First-principles data

LaZnNiFeO6 (Cm)
functional: r²SCAN+U
magnetic moment on the nickel atom: 1.44 μB
magnetic moment on the iron atom: 3.14 μB

Nb2CrPt9 (P4/mmm)
functional: r²SCAN
magnetic moment on the niobium atom: 0.14 μB
magnetic moment on the chromium atom: 3.57 μB